First-principles data

compound  space group  functional  remark  calculated energy gap [eV]
Br2NiSe6  P-1  DFT (LDA)  -  0.27
AuInTe2  I-42d  HISS+SOC  doubtful: so small a gap may close between the k-points  0.06
InGa2AlP4  P-42m  DD-r²SCANH  -  2.38
Al3MnRh2  P4/mmm  AM05  -  0.00